{"formula": "Ga5AsNSb3", "sg": "Cm", "xc": "r2SCAN meta-GGA", "remark": "doubtful: the cell and its end members may not have kept one structure", "ΔE_mix vs. Cm Ga5As2Sb3 and Cm Ga5N2Sb3 [meV/atom]": 0.387}